First-principles data

With transition-state theory on optB88-vdW//r2SCAN+rVV10 (no better than guessing on published processes), we obtain for the initial uptake of tetrakis(dimethylamido)hafnium with no inhibitor on clean Ru(0001) compared with amorphous HfO<sub>2</sub> with an OH density of 6.7 nm⁻² (precursor partial pressure 10 Pa) (remark: r2SCAN+rVV10 missed its lab check on sticking probabilities; first steps on ideal surfaces, not a film's selectivity; one patch of a glass that a learned potential made; this approach missed its lab check on selectivity; uptake on Ru(0001) may be too high) a log10 of the ratio of the uptake rate on Ru(0001) to that on HfO<sub>2</sub> at 150 °C of 0.0, a log10 of the ratio of the uptake rate on Ru(0001) to that on HfO<sub>2</sub> at 250 °C of 0.0 and a log10 of the ratio of the uptake rate on Ru(0001) to that on HfO<sub>2</sub> at 350 °C of 0.0.